Cs2KAgO2 (space group Pnnm) was studied in DFT-HSE06, where its calculated least direct gap equals 3.34 eV and its calculated band gap with spin-orbit coupling equals 3.10 eV. Within r²SCAN+rVV10, Cd3BeTe4 (space group P-43m) is found to have an elastic constant (C11) of 61.5 GPa, an elastic constant (C12) of 38.8 GPa and an elastic constant (C44) of 23.6 GPa. V2O5 (space group P-1) was studied in DFT-r2SCAN, where its elastic constant (C44) equals 18.1 GPa, its elastic constant (C55) equals 17.2 GPa, its elastic constant (C66) equals 27.4 GPa, its elastic constant (C14) equals -4.2 GPa, its elastic constant (C15) equals 6.1 GPa and its elastic constant (C16) equals -13.4 GPa. Within DFT-HSE06, TbBe3P3 (space group R-3) (remark: 4f levels left out) is found to have a calculated least direct gap of 1.53 eV.